Calculated properties

We ran PET-OMAD-S (machine-learned potential) on WRu2Si in P4/mmm and found that its cell volume per atom is 13.4 A^3/atom.